Simulation summary

## tetragonal Pd6SbSc [P4/mmm, #123], substitutional germanium on the antimony site (GeSb), 1 in 4
DFT (r2SCAN) results
lattice parameter along the a axis: 5.602 Å
c lattice constant: 4.014 Å
avg. dopant–NN distance (12 neighbors): 2.789 Å
change in cell volume per atom: -1.036 %

## stibnite Sb2S3 [Pnma], Pt substituting for Sb (3-fold site), 1 in 16
r2SCAN+rVV10 results
lattice parameter along the a axis: 11.41 Å
b: 3.893 Å
c lattice constant: 10.92 Å
avg. dopant–NN distance (3 neighbors): 2.304 Å
change in cell volume per atom: -1.738 %

## orthorhombic GeSi2Ti5 [Ama2, #40], neutral interstitial silicon (Si_{i}), 32-atom cell
r2SCAN+rVV10 results
electronic density of states near the Fermi level (within about 0.4 eV): 0.620 states/eV per atom

## tetragonal Al3FeRh2 [P4/mmm, #123], (110) facet, 4.1 Å film
HISS results
calculated Eg: 0.00 eV

## trigonal BiGaO6Te [P312, #149]
DFT (LDA) results
remark: doubtful: it includes the strain energy of another functional's geometry
ΔEf: -1.73 eV atom⁻¹

## trigonal CGeSi [P-3m1, #164], neutral silicon-on-germanium antisite defect (SiGe), 24-atom cell
hybrid DFT (HSE06) results
electronic density of states near the Fermi level (within about 0.4 eV): 0.049 states/eV per atom

## FrRbCu2Te2 [Cm], (010) surface, 8.7 Å film
r2SCAN+rVV10 results
calculated smallest valence-to-conduction band gap at the same k-point: 1.819 eV

## Sc2ZrIn [I4/mmm]
DFT (r2SCAN) results
calculated Eg: 0.00 eV

## Na2MgSnSe4 [I-4]
DFT-PBEsol results
volume per atom: 28.7 Å³/atom

## trigonal S4Te2Zr3 [P3m1, #156], neutral vacancy on the zirconium sublattice (VZr) (site 2 of 3), 36-atom cell
HSE06+D3(BJ) results
remark: doubtful: the cell, or its vacuum, may be too small for this result
electronic density of states near the Fermi level (within about 0.4 eV): 0.117 states/eV per atom

## tetragonal As4CuZr2 [P-4m2, #115], neutral krypton interstitial (Kr_{i}), 28-atom cell, from the pure elements
r2SCAN+rVV10+SOC results
remark: doubtful: it includes the strain energy of another functional's geometry
energy of formation: 6.34 eV

## Fe9AlGa2 [Immm]
DFT-PBEsol results
volume per atom: 11.4 Å³/atom

## Ba2Cu6P3 [P-62m]
hybrid DFT (HSE06) results
remark: doubtful: it includes the strain energy of another functional's geometry
ΔEf: -0.54 eV atom⁻¹

## rhombohedral InNi3S2Sn [R-3m, #166], neutral vacancy on the indium sublattice (VIn), 28-atom cell, from the pure elements
hybrid DFT (HSE06) results
remark: doubtful: it includes the strain energy of another functional's geometry
energy of formation: 1.63 eV

## Ag2SnSe3 [Cmc21], (010) surface, 3.7 Å film
DFT (r2SCAN) results
calculated Eg: 1.13 eV
experiment: bulk Ag2SnSe3 (phase not stated): band gap 0.81 eV (293 K, photoelectric measurements)

## monoclinic Ir4SrZn8 [C2/m, #12], neutral iridium-on-zinc antisite defect (IrZn) (next to 4 Ir and 6 Zn), 26-atom cell
DFT (r2SCAN) results
average outward movement of the atoms coordinating the defect site: -0.021 Å
maximum host-atom displacement Δr_max: 0.098 Å